Computed values

Task: estimate the rev-vdW-DF2//r²SCAN+rVV10 result for the reaction O-AlMe(OiPr)* + H → O-Al(OiPr)* + CH4 (ligand's removal by a hydrogen atom; following O-H* + AlMe2(OiPr) → O-AlMe(OiPr)* + CH4; the grafted Al is bonded to one O and one OH of the surface) on α-cristobalite SiO2(101) with 4.9 single silanols per nm² (1.63 nm² cell) (remark: not checked against measurements).
Answer: binding energy before reaction (negative if bound) -0.05 eV, energy of reaction between isolated reactants and isolated products -1.03 eV, reaction energy from separated reactants to adsorbed products, before desorption -1.23 eV and product desorption energy 0.21 eV

Task: estimate the r²SCAN+rVV10 result for the reaction SiCl2(g) + Cl* → SiCl3* (insertion in a surface bond) at a surface Si atom on chlorine-passivated silicon (001) 2×1 surface with one buried C atom just under the reaction site (2.36 nm² cell) (remark: not checked against measurements).
Answer: binding energy before reaction (negative if bound) -0.31 eV and energy change on going from the separated reactants to the product -1.38 eV

Task: estimate the r²SCAN+rVV10 result for the reaction SiH3(g) + H* → SiH4(g) (abstraction by a radical) at a surface Si atom on Si(111) covered with adsorbed hydrogen (1.15 nm² cell) (remark: not checked against measurements).
Answer: initial-state adsorption energy ΔE$_{ads}$ (negative if energetically favourable) -0.14 eV, E(separated products) − E(separated reactants) -0.50 eV, reaction energy from isolated reactants to adsorbed products (before desorption) -0.65 eV and gaseous product desorption energy 0.14 eV

Task: estimate the HSE06-D3(BJ)//r²SCAN+rVV10 result for the reaction O-H* + SiH4 → O-SiH3* + H2 (first ligand exchange) on (0001)-oriented α-Al$_{2}$O$_{3}$ with a hydroxylated surface, 15.3 bridge-bonded OH per nm² (1.37 nm² cell) (remark: not checked against measurements).
Answer: binding energy before reaction (negative if bound) -0.37 eV, energy of reaction between isolated reactants and isolated products 0.75 eV, energy of reaction from isolated reactants to isolated products, at the best site identified -1.00 eV, reaction energy from separated reactants to adsorbed products, before desorption 0.63 eV and product desorption energy 0.12 eV

Task: estimate the r²SCAN+rVV10 result for the reaction O-H* + Hf(NEt2)4 → O-Hf(NEt2)3* + HNEt2 (first ligand exchange) on hydroxylated monoclinic HfO$_{2}$($\bar{1}$11) with 2.3×10¹⁴ cm⁻² terminal and 2.3×10¹⁴ cm⁻² bridging OH groups (1.31 nm² cell) (remark: not checked against measurements).
Answer: binding energy before reaction (negative if bound) -2.07 eV, energy of reaction between isolated reactants and isolated products -2.61 eV, energy of reaction from isolated reactants to isolated products, at the best site identified -3.01 eV and reaction energy from separated reactants to adsorbed products, before desorption -2.27 eV

Q: What does r²SCAN+rVV10 give for the ligand transfer F* + HCl → Cl* + HF, which hands Cl to a top Si atom (originally bonded to 3 N and 1 F) on β-Si$_{3}$N$_{4}$(0001) with F and NH coverages of 6.0 and 6.0 nm⁻², respectively (1.50 nm² cell) (remark: not checked against measurements)?
A: The initial-state adsorption energy E$_{ads}$ (negative values indicate binding) is -0.26 eV, the E$_{rxn}$, isolated reactants to isolated products is 0.66 eV, the reaction energy from the separated reactants to the adsorbed products, before desorption is 0.37 eV and the E$_{des}$ of the gaseous product is 0.29 eV.

Q: What does HSE06-D3(BJ)//r²SCAN+rVV10 with a ωB97M-V cluster correction give for the reaction SiH2Cl2(g) → SiH2Cl* + Cl* (dissociative adsorption) at the two atoms of one dimer (bare Si and bare Si) on H-terminated Si$_{0.25}$Ge$_{0.75}$(001)-(2×1) apart from the reaction site (2.51 nm² cell) (remark: not checked against measurements; one random arrangement of the alloy)?
A: The binding energy before reaction (negative if bound) is -0.58 eV and the energy change on going from the separated reactants to the product is -2.46 eV.

Q: What does HSE06-D3(BJ)//r²SCAN+rVV10 with a ωB97M-V cluster correction give for the reaction Si2H6(g) → SiH3* + SiH3* (dissociative adsorption) at the two atoms of one dimer (bare Ge and bare Ge) on H-terminated Si$_{0.5}$Ge$_{0.5}$(001)-(2×1) apart from the reaction site, pseudomorphically strained to Si (−2.0%) (2.36 nm² cell) (remark: not checked against measurements; one random arrangement of the alloy)?
A: The binding energy before reaction (negative if bound) is -0.58 eV and the energy change on going from the separated reactants to the product is -2.32 eV.

Task: estimate the rev-vdW-DF2//r²SCAN+rVV10 result for the reaction O-H* + SiMe3(NMe2) → O-SiMe3* + HNMe2 (first ligand exchange) on TiN(111), with a full layer of O in the places of the next N, and H on one O in three (0.93 nm² cell) (remark: not checked against measurements).
Answer: binding energy before reaction (negative if bound) -1.12 eV, energy of reaction between isolated reactants and isolated products -0.66 eV, energy of reaction from isolated reactants to isolated products, at the best site identified -0.85 eV, reaction energy from separated reactants to adsorbed products, before desorption -1.15 eV and product desorption energy 0.49 eV

Task: estimate the r²SCAN+rVV10 result for the reaction Ge-H* + Hf(NEtMe)4 → Ge-Hf(NEtMe)3* + HNEtMe (ligand exchange on a hydrogen-ended surface) on H-passivated Ge(100)-(2×1), each dimer atom bonded to one H (1.28 nm² cell) (remark: not checked against measurements).
Answer: binding energy before reaction (negative if bound) -0.84 eV, energy of reaction between isolated reactants and isolated products -0.56 eV, reaction energy from separated reactants to adsorbed products, before desorption -0.98 eV and product desorption energy 0.41 eV

Task: estimate the r²SCAN+rVV10 result for the reaction SiH4(g) → SiH3* + H* (dissociative adsorption; SiH3 goes to the P atom and H to the Ge atom) at the two atoms of one dimer (bare Ge and bare P) on clean Ge(001)-(2×1) surface (2.56 nm² cell) (remark: not checked against measurements).
Answer: binding energy before reaction (negative if bound) -0.40 eV and energy change on going from the separated reactants to the product -1.32 eV

Q: What does r²SCAN+rVV10 give for the reaction MoO2Cl2 → MoO2Cl* + Cl* (dissociative adsorption) on clean GaAs(110) (1.35 nm² cell) (remark: not checked against measurements)?
A: The binding energy before reaction (negative if bound) is -1.43 eV and the energy change on going from the separated reactants to the product is -1.80 eV.

Q: What does rev-vdW-DF2//r²SCAN+rVV10 give for the reaction GeH4(g) → GeH3* + H* (dissociative adsorption; GeH3 goes to the Si atom and H to the As atom) at the two atoms of one dimer (bare Si and bare As) on clean Si(001)-(2×1) surface (2.36 nm² cell) (remark: not checked against measurements)?
A: The binding energy before reaction (negative if bound) is -0.16 eV and the energy of the product at the best site found, relative to the separated reactants is -1.27 eV.

Task: estimate the RPBE//r²SCAN+rVV10 result for the reaction O-H* + AlCl3 → O-AlCl2* + HCl (first ligand exchange) on OH-covered wurtzite ZnO(0001) with 5.6 bridging OH groups per nm² (1.08 nm² cell) (remark: not checked against measurements; a more strongly bound state lies off this path; the polar slab has an unscreened field).
Answer: binding energy before reaction (negative if bound) -2.17 eV